DFT results

When cubic RbAlO2 (Fd-3m, No. 227) is calculated with PET-OMat-S (machine-learned potential), the polycrystalline P-wave velocity is 6.349 km s⁻¹, the polycrystalline transverse sound velocity is 3.418 km s⁻¹ and the elastic Debye temperature θ_D is 444.5 K.

When ZrOs (Pm-3m) is calculated with PBE, the N(E) within ~0.2 eV of E_F is 0.199 states/eV per atom, the mean magnitude of the group velocity on the Fermi surface is 9.081 10⁵ m/s, the Drude plasma energy ħω_p averaged over directions is 4.904 eV and the orientation-averaged ρλ product is 18.19 10⁻¹⁶ Ω m².